Simulation summary

Within r2SCAN meta-GGA, PbLa2F2 (P-3m1) is found to have a shear modulus of 26 GPa and a Young's modulus of 67 GPa.

Within DFT (PBE), D022 hafnium trialuminide (I4/mmm) is found to have a net moment of 0.00 μB/atom.

Within r2SCAN meta-GGA, LiBeSi3N5 (P21) is found to have a volume of 9.0 Å³/atom.

Within r2SCAN meta-GGA, FeAl6 (Cmcm) is found to have an energy of formation of -0.13 eV/atom.

SrThSb (I4/mmm) was studied in r2SCAN+rVV10, where its density equals 7.32 g/cm³, its energy above competing phases equals 47 meV/atom, its cohesive energy equals 4.60 eV/atom and its states at Fermi level equals 0.49 per eV per atom.

NaPt (P-6m2) was studied in DFT (PBE), where its net moment equals 0.00 μB/atom.

Within HSE06, C/O co-doped hBN with C occupying B sites (0,0), (1,1) and N sites (-1,-1), (0,0), (1,1) and O occupying N site (-1,0) under an applied strain of (+2.5, +2.5)% is found to have a zero-phonon line of 2.689 eV, a Huang-Rhys factor S of 0.858, a radiative lifetime of 2.55 ns and a triplet above the ground state of 2.46 eV.

Within r2SCAN meta-GGA, BBO (Pbcn) is found to have a mean surface energy of the equilibrium shape of 0.44 J/m², a share of the equilibrium shape on its main form of face of 43 %, a flatness of the equilibrium shape of 1.58, an elongation of the equilibrium shape of 1.51, a sphericity of the equilibrium shape of 0.80 and a formation energy of a 5 nm particle of -2.826 eV per atom.